At the rev-vdW-DF2 level, CdAlSbTe (R3m) shows a formation energy of -0.3 eV/atom. At the DFT-r2SCAN level, B20 RuGe shows a formation energy of -0.3 eV/atom. At the DFT-r2SCAN level, Y11WF36 (P1) shows a formation energy of -4.2 eV/atom. According to DFT-r2SCAN, Nb48Si16C (P2) (no spin) has a formation energy of -0.5 eV/atom. According to r2SCAN+rVV10, In32BP31 (P-43m) has a formation energy of -0.3 eV/atom. At the DFT-r2SCAN level, Gd11LuAl20O48 (F222) shows a formation energy of -3.5 eV/atom. At the DFT-r2SCAN level, V4AlC3 MAX phase shows a formation energy of -0.6 eV/atom. At the r2SCAN+U level, Fe9O10 (P-1) shows a formation energy of -1.5 eV/atom. According to DFT-r2SCAN, ThCu2Ge2 (C2/m) has a formation energy of -0.5 eV/atom. According to DFT-r2SCAN, Na2BaSi4 (Ima2) has a formation energy of -0.2 eV/atom. At the r2SCAN+rVV10 level, In2Te5 (Cmcm) (nonmagnetic calculation) shows a formation energy of -0.1 eV/atom. When In2Te5 (phase not stated) is measured, the formation enthalpy is -175.3 kJ/mol (298.15 K). At the r2SCANh level, HgGa4Sb4Te (R3m) shows a formation energy of -0.3 eV/atom.